First-principles data

| Compound | Case | Theory | Remark | Result |
|---|---|---|---|---|
| monoclinic HfO2(-111) hydroxylated to 2.3 bridged and 2.3 terminal OH groups/nm² | C atom (in C3H8AlO2; bonded to 3 H and C; one of 2 alike) of the adsorbed product of the step O-AlMe(OiPr)* + H2O → O-Al(OH)(OiPr)* + CH4 (earlier: AlMe2(OiPr) monomer binds at O-H and loses Me as CH4), surface concentration Γ = 0.76 nm⁻² | PBEsol ΔSCF on r2SCAN+rVV10 geometries | its lab check passed, but had no case like this; the product may have lower forms | C 1s BE (vs. E_vac of the adsorbate-free surface, one-point calibration to experiment) 289.74 eV |
| bare β-Si3N4(0001) | C atom (in C6H17N2Si; bonded to 3 H and N; C-N 1.50 Å; one of 3 alike) of reacted SiMe2(NMe2)2 (split into C6H17N2Si (on N and Si) and H (on N)), coverage 0.67 per nm² | r2SCAN ΔSCF on r2SCAN+rVV10 geometries | its lab check passed, but had no case like this; the surface is metastable, as it has a lower form; other products may be lower | C 1s BE (vs. E_vac of the adsorbate-free surface, one-point calibration to experiment) 291.65 eV |
| bare Si(100) p(2×2) surface with tilted dimers | C atom (in C4H10N; bonded to 2 H, N and C; one of 2 alike) of reacted Ta(NtBu)(NEt2)3 (split into C12H29N3Ta (on Si) and C4H10N (on Si)), surface concentration Γ = 0.42 nm⁻² | HSE06 ΔSCF on r2SCAN+rVV10 geometries | its lab check passed, but had no case like this; other products may be lower | C 1s BE (vs. E_vac of the adsorbate-free surface, one-point calibration to experiment) 290.43 eV |
| hydroxylated monoclinic ZrO2(-111), with 4.5 bridging OH per nm² | C atom (in C11H19O2; bonded to 3 H and C; one of 6 alike) of reacted 2,2,6,6-tetramethyl-3,5-heptanedione (enol) (split into C11H19O2 (on Zr) and H (on O)), coverage 0.56 per nm² | r2SCAN ΔSCF on r2SCAN+rVV10 geometries | its lab check passed, but had no case like this; other products may be lower | C 1s BE (vs. E_vac of the adsorbate-free surface, one-point calibration to experiment) 289.53 eV |
| clean Cu(100) surface | C atom (in C5H5; bonded to H and 2 C, and to Cu of the surface; one of 4 alike) of reacted MgCp2 (split into C5H5Mg (on Cu) and C5H5 (on Cu)), surface concentration Γ = 0.99 nm⁻² | r2SCAN ΔSCF on r2SCAN+rVV10 geometries | its lab check passed, but had no case like this; other products may be lower | EB(C 1s) (EF = 0, calibrated to one experimental line) 284.15 eV |
| hydroxylated α-Al2O3(0001), with 15.3 bridging OH per nm² | C atom (bonded to 3 H and C; one of 5 alike) of intact adsorbed Nb(OEt)5, coverage 0.73 per nm² | r2SCAN ΔSCF on r2SCAN+rVV10 geometries | its lab check passed, but had no case like this | C 1s BE (vs. E_vac of the adsorbate-free surface, one-point calibration to experiment) 289.30 eV |
| dehydrated amorphous SiO2 surface exposing strained silicon atoms and bearing 1.4 free OH groups per square nanometer | C atom (bonded to 3 H and N; one of 6 alike) of intact adsorbed ZrCp(NMe2)3, surface concentration Γ = 0.69 nm⁻² | HSE06 ΔSCF on r2SCAN+rVV10 geometries | its lab check passed, but had no case like this; one small patch, and a learned potential made the glass; the surface is metastable, as it has a lower form; partly dissociated, with a bond stretched by over 18%; at best metastable, as a reacted form is lower | C 1s BE (vs. E_vac of the adsorbate-free surface, one-point calibration to experiment) 291.74 eV |
| hydroxylated (111) surface of bixbyite-type In2O3 with a bridging OH coverage of 3.4 nm⁻² | C atom (in C4H13N2OSn; bonded to 3 H and N; one of 4 alike) of the adsorbed product of the step O-Sn(NMe2)3* + H2O → O-Sn(NMe2)2(OH)* + HNMe2 (earlier: Sn(NMe2)4 binds at O-H and loses NMe2 as HNMe2), surface concentration Γ = 0.56 nm⁻² | HSE06 ΔSCF on r2SCAN+rVV10 geometries | its lab check passed, but had no case like this; the product may have lower forms | C 1s BE (vs. E_vac of the adsorbate-free surface, one-point calibration to experiment) 289.75 eV |